Calculated properties

[r2SCAN] zinc-blende cobalt(II) selenide: mass density = 5.44 g/cm3, energy of cohesion = 3.93 eV per atom [experiment: CoSe (P63/mmc): cohesive energy = 721 kJ/mol (heats of formation); CoSe (phase not stated): density = 7.65 g/cm³ (hexagonal)]
[r2SCAN] SiHS (R-3): mass density = 1.67 g/cm3, decomposition energy ΔE_d (compound minus competing phases) = 53 meV atom⁻¹, energy of cohesion = 3.66 eV per atom